PBE+D3(BJ) gives monoclinic WMoTe₄ in #8 (at p = 4 GPa) a V/N of 22.8 Å3/atom.

DFT (PBE) predicts that Hg4S2SeTe in P3m1 (remark: without LO-TO splitting) has a highest phonon wavenumber at q = 0 (without LO–TO splitting) of 246 cm-1.